1. the reaction Ru(CH2CHCHCH2)(CO)3* → Ru(CH2CHCHCH)(CO)3* + H* on Ru(0001) precovered with 10.1 H per nm², 1.59 nm² cell: rev-vdW-DF2 (remark: the search may have missed a lower arrangement of the layer) length of the breaking C-H bond in the transition state 1.73 Å, modulus of the imaginary harmonic frequency of the transition structure on a rigid slab 506 cm⁻¹, net Bader charge on the adsorbate in the activated complex -1.06 e, ZPE difference between transition state and initial state -0.16 eV